crystal, system, theory, remark, "Hf 4f7/2 core-level binding energy (CLBE, from the surface's pre-adsorption vacuum level, aligned to one measured peak) [eV]"
monoclinic HfO₂ (1̄11) surface after fluorination (18.3 × 10¹⁴ F atoms/cm²), "surface Hf atom (bonded to 4 F and 4 O; 2.2 Å below the adsorbate-free surface's top heavy atom) beside intact adsorbed AsH3, adsorption density 0.76 nm⁻²", r2SCAN ΔSCF on r2SCAN+rVV10 geometries, "its lab check passed, but had no case like this; the surface is metastable, as it has a lower form; its calibration, in a metal, may not carry over; a bond of the surface opens; less sure for a transition metal in a compound", 24.79